DFT results

initially bare TiN(100), with N replaced by 3 Cl at 2.8 per nm², recoil ejection of TiCl from the surface, kick along the outward normal to the group TiCl as a whole with ligands that it shared with its neighbours, which has 1 Ti-N, 3 Ti-Cl and 1 Cl-Ti bonds to the surface and whose Ti lies 0.48 Å below the highest atom, 0.71 nm² cell at 0 K, one trajectory after a recoil of 10.74 eV; r²SCAN molecular dynamics; restoring force on TiCl at 10.28 fs: 2.75 eV/Å; restoring force on TiCl at 21.52 fs: 1.50 eV/Å; restoring force on TiCl at 32.94 fs: 1.69 eV/Å; restoring force on TiCl at 46.29 fs: 2.18 eV/Å; restoring force on TiCl at 59.53 fs: 2.20 eV/Å; restoring force on TiCl at 74.53 fs: 2.35 eV/Å